SrAu2GaSn (I-4m2) was studied in DFT-r2SCAN, where its c-axis resistivity–mean free path product equals 21.67 10⁻¹⁶ Ω m².
tetragonal AgAl₂Cu (I4̄m2) was studied in DFT-r2SCAN (remark: doubtful), where its c-axis resistivity–mean free path product equals 9.422 10⁻¹⁶ Ω m².